Calculated properties

crystal  symmetry  case  method  remark  CBM depth below vacuum [eV]  experiment
InGaSSe  #160  2D sheet, 1-layer  PBE+D3(BJ)  doubtful  4.49  -
(110)-oriented BaZnF4 surface  #36  8.0 Å slab  RPBE  -  0.66  -
(11-20)-oriented wurtzite MgTe surface  -  6.8 Å slab  PBEsol  -  3.13  -
(10-10)-oriented Al5InSb6 surface  #157  19.6 Å slab  r²SCAN  -  3.87  -
moganite (SiO2)  #15  (001) surface plane, 3.4 Å slab  TPSS  -  3.30  SiO2 (amorphous): electron affinity 0.9 eV (300 K, approximate)
greenockite (CdS)  -  (11-20) surface plane, 4.1 Å slab  PBE  -  3.60  CdS (P63mc): electron affinity 4.5 eV (n-type)
Mo3S4Te2  -  neutral S vacancy defect (site 1 of 4) in a sheet, cell size N_atoms = 27  HSE06  doubtful  3.54  -
BiSbSe2Te  #10  2D sheet, 2-layer  rSCAN  -  4.73  -
(110)-oriented cubic Mg2Si surface  -  4.5 Å slab  r²SCAN  -  3.03  -
TiCrCl6  R3  sheet, 1 layer  rev-vdW-DF2  -  5.32  -
InAlP2  P-4m2  (100) surface, 6.0 Å film  LDA  -  5.06  -
MgC2  I4/mmm  (001) surface, 14.1 Å film  r²SCAN  -  4.55  -
(100)-oriented monoclinic AlGaO3 surface  -  11.8 Å slab  PBEsol  -  3.93  -
(0001)-oriented α-Ga2O3 surface  #167  6.8 Å slab  PBE+D3  -  4.23  Ga2O3 (β): electron affinity 4 eV (bulk)
Sb2Se3  Pnma  sheet, 2 layers  r²SCAN+D3(BJ)  -  4.15  Sb2Se3 (Pnma): electron affinity 4.15 eV
W2MoS3Se3  Cm  sheet, 1 layer  HSE06  doubtful  3.40  -
HfSSe  #10  2D sheet, 1-layer  r²SCAN+D3(BJ)  -  5.09  -
(001)-oriented TiGe2O6 surface  #5  5.9 Å slab  HSE06  -  4.52  -
(100)-oriented Sr2HfSnO6 surface  #87  11.5 Å slab  r²SCAN  -  2.99  -
Nb2O5  Pmmn  (010) surface, 19.3 Å film  PBEsol  -  4.69  Nb2O5 (phase not stated): electron affinity 4.25 eV
(11-20)-oriented InAlNSb surface  #156  3.9 Å slab  PBEsol  -  3.64  -
Mo2SSe3  Cm  sheet, 1 layer  optB88-vdW  doubtful  3.95  -
(100)-oriented BaSrZr2O6 surface  #121  5.9 Å slab  PBE  -  1.43  -
β-ZrNCl  -  2D sheet, 2-layer  r²SCAN+D3(BJ)  -  4.72  -
(100)-oriented rutile HfO2 surface  -  4.9 Å slab  PBEsol  -  3.54  HfO2 (phase not stated): electron affinity 2.5 eV
orthorhombic LaGaO3  Pnma  (001) surface, 5.5 Å film  PBE+D3  -  2.90  -
ordered Sn0.5Ge0.5Se  #11  2D sheet, 1-layer  LDA  -  4.21  -
Ta2O5  Pmmn  (010) surface, 19.7 Å film  LDA  -  5.05  Ta2O5 (phase not stated): electron affinity 3.3 eV
HfPt2SSe5  #8  2D sheet, 1-layer  LDA  doubtful  5.01  -
Si3H  -  2D sheet, Cl substitution at the outermost H sites  HSE06  -  4.56  -
(10-10)-oriented wurtzite ZnSe surface  #186  6.9 Å slab  PBE+U  -  3.67  ZnSe (cubic, F-43m): electron affinity 4.09 eV
(110)-oriented C surface  #227  7.5 Å thick hydrogen-passivated film  HSE06@PBE  -  0.82  -